Simulation summary

* gaseous LaCl3(SMe2), name: trichloro(dimethyl sulfide)lanthanum: r2SCAN-D4//ωB97X-D3(BJ) (remark: not checked against measurements) ionization energy without geometry relaxation 9.55 eV, AIE 8.59 eV, vertical electron affinity 0.37 eV, adiabatic electron affinity (AEA) 0.87 eV, anion vertical electron detachment energy (VEDE) 1.28 eV
* the reaction Mo(NH3)(OH)* → Mo(NH3)* + OH* on Mo/N-terminated β-Mo2N(001): harmonic transition-state theory on RPBE//rev-vdW-DF2 log10(k1/s⁻¹), forward step, T = 200 °C 6.1, log10(k1/s⁻¹), forward step, T = 300 °C 7.4, log10(k1/s⁻¹), forward step, T = 400 °C 8.3, 300 °C reverse rate constant per site at unit coverages, log10(k/s⁻¹) 10.5
* clean Ru(0001) surface, RuO4 adsorbed on a full inhibitor layer of pivalic acid (bound by tBuCOOH → C5H9O2* + ½ H2; 3.8 per nm²), less one molecule per cell,, 1.57 nm² periodic slab model: transition-state theory on optB88-vdW//r2SCAN+rVV10 (remark: not checked against measurements; the inhibitors move aside, over an unknown barrier; with estimated vibrations) Arrhenius activation energy Ea,des for desorption of the intact molecule, T = 250 °C 4.11 eV, base-10 logarithm of the rate constant for desorption of the intact molecule in s⁻¹ at 150 °C -31.2, base-10 logarithm of the rate constant for desorption of the intact molecule in s⁻¹ at 250 °C -21.9, base-10 logarithm of the rate constant for desorption of the intact molecule in s⁻¹ at 350 °C -15.5
* Ti-alloyed polar Pca2₁ ZrO₂ with Ti on 25% of cation sites, fully relaxed, one Zr₂₄Ti₈O₆₄ special quasirandom structure (SQS), single-domain, x_1 along the long axis and x_3 along P, with P referenced to fluorite: DFT-LDA (remark: not checked against measurements; uncertain, as one strain is very soft; functionals disagree widely) d33 piezoelectric coefficient -3.4 pm/V
* α-quartz O₂Si, fluorine–fluorine complex (F_O–F_O), charge +1, spin 1/2, about C1 symmetry, nucleus: O with 2 Si at 1.59 to 1.63 Å, 1.59 Å from the atom with the most spin, the lower in isotropic coupling's size of 2 such: HSE06 hybrid DFT (remark: this charge is never the stable one) PAW-sphere p spin population of the atom 0.035 electrons
* isolated system of one neutral argon atom and one neutral silver atom, best candidate found for the electronic ground state: scalar-relativistic r2SCAN HOMO energy at 0.25 Å -7.11 eV, HOMO energy at 0.3 Å -7.03 eV, HOMO energy at 0.35 Å -6.82 eV, HOMO energy at 0.4 Å -4.56 eV, HOMO energy at 0.45 Å -1.25 eV, HOMO energy at 0.5 Å -2.08 eV
* TiN (100), bare, reaction Mo(PhEt)2 → Mo(PhEt)* + PhEt* (Mo(PhEt)2 = bis(ethylbenzene)molybdenum) at a full inhibitor layer of pyridine (bound by pyridine → C5H4N* + ½ H2; 4.5 per nm²), 1.78 nm² periodic slab model: optB88-vdW//r2SCAN+rVV10 (remark: not checked against measurements; a structure isn't fully relaxed; from a constrained structure, not a true saddle) transition-state energy relative to the separated reactants 7.76 eV, shift of the transition-state energy by the inhibitor, inhibited less uninhibited surface, each at its best site 7.92 eV
* rutile TiO2 with 1 Al for Ti and 1 F for O in 8 formula units, lowest arrangement found, (101) film clamped to the lattice of SnO2, space group P1, the ideal rutile cell's axes: DFT (PBEsol) (remark: the same calculation in r2SCAN+rVV10 missed its lab check; for one orientation of the dopants; the cell is polar, so this may be a frozen ferroelectric's response; r2SCAN+rVV10 missed a lab check of how strain shifts anatase's soft mode; undoped rutile TiO2 comes out much too soft) frequency of the a-polarised soft phonon 181 cm-1, soft-mode wavenumber along b 108 cm-1, soft-mode frequency ωs in the c direction 95 cm-1, a-axis soft-mode contribution normalized to the a-axis ionic dielectric constant 0.45, proportion of the ionic dielectric response along b arising from the soft phonon 0.13, soft-mode dielectric strength normalised to the sum over all polar phonons (E ∥ c) 0.26
* reaction Rh(EtCp)(cod)* + H* → Rh(cod)* + EtCpH* on Rh(111), EtCpH: 1-ethylcyclopentadiene, cod: 1,5-cyclooctadiene: harmonic transition-state theory on rev-vdW-DF2 (remark: this method missed its lab check on barriers; only an estimate, as no saddle converged; further bonds break past the saddle) log10 of the forward rate constant in s⁻¹ at 200 °C, per site at unit coverages 3.0, log10 of the forward rate constant in s⁻¹ at 300 °C, per site at unit coverages 4.6, log10 of the forward rate constant in s⁻¹ at 400 °C, per site at unit coverages 5.8, 300 °C reverse rate constant per site at unit coverages, log10(k/s⁻¹) -7.4
* amorphous In-Zn oxide (In:Zn = 1:3), Zn atom (bonded to 4 O at 2.00 to 2.11 Å), defect-free, quenched sample 4: LAK on r2SCAN geometries (remark: such values missed their lab check; a learned potential made the glass) ⁶⁷Zn quadrupolar coupling constant C_Q -18.0 MHz
* free-standing 2H-WS₂ monolayer with Ti at the W site: rev-vdW-DF2 (remark: a lower bound, as the guest's own compounds aren't counted; not checked against measurements) formation enthalpy of the neutral defect, ΔHf(q = 0), W-rich, Ti chemical potential set by hcp Ti -0.30 eV, formation enthalpy of the neutral defect, ΔHf(q = 0), S-rich, Ti chemical potential set by hcp Ti -2.79 eV
* beta-Si3N4 [P63/m], Hg on Si's site, net spin 2 μB at charge 0 and 1 μB at charge -1: HSE06 hybrid DFT mass-weighted lattice relaxation ΔQ between the 0 and -1 charge states 3.29 amu^½ Å, maximum atomic displacement between charge states 0 and -1 0.21 angstrom
* CoSi₂ [#225], no deviation from stoichiometry: RPBE + transition-state theory with r2SCAN vibrations (remark: the same calculation in r2SCAN missed its lab check on diffusion in compounds; the vibrations may not be converged with the k-points; a lower path may exist) base-10 logarithm of the net-transport diffusion coefficient of cobalt, as distinct from its tracer value, in cm²/s at 100 °C -42.2, base-10 logarithm of the net-transport diffusion coefficient of cobalt, as distinct from its tracer value, in cm²/s at 300 °C -28.5, base-10 logarithm of the net-transport diffusion coefficient of cobalt, as distinct from its tracer value, in cm²/s at 400 °C -24.6
* HCOOH(ads) → COOH(ads) + H(ads) on Mo(110) at a PhEt precoverage of 1.7 nm⁻², 1.75 nm² cell, PhEt: ethylbenzene: harmonic transition-state theory on rev-vdW-DF2 (remark: this method missed its lab check on clean surfaces' barriers; the barrier may be too high, as the path starts above the reactants' lowest state; the search may have missed a lower arrangement of the layer) log10(k1/s⁻¹), forward step, T = 200 °C 9.8, log10(k1/s⁻¹), forward step, T = 300 °C 10.4, log10(k1/s⁻¹), forward step, T = 400 °C 10.9, 300 °C reverse rate constant per site at unit coverages, log10(k/s⁻¹) 4.1
* HfO₂, O primary knock-on atom (PKA), monoclinic baddeleyite, a < b < c, β = 99°, PKA coordinated by 4 Hf, 192-atom supercell at 0 K, recoil direction about 3° from [001] and 50° from the direction to a bonded neighbor, impact parameter 0.2 Å to the O atom 2.6 Å ahead, single trajectory at a PKA energy of 20.6 eV: r2SCAN meta-GGA (remark: not checked against measurements; may be off, as a trajectory didn't conserve energy well) excess potential energy ΔE_pot over the pristine lattice at the trajectory's highest-energy snapshot 16.30 eV
* Al(C₂H₅)F₂ on Al-terminated gamma-TiAl(110): detailed balance with unit sticking on r2SCAN+rVV10//rev-vdW-DF2 (remark: the same calculation in rev-vdW-DF2 missed its lab check on binding energies; the slab's lower magnetic state isn't used) common logarithm of the desorption rate coefficient k_des in s⁻¹ at 200 °C -5.5, common logarithm of the desorption rate coefficient k_des in s⁻¹ at 300 °C -1.4, common logarithm of the desorption rate coefficient k_des in s⁻¹ at 400 °C 1.4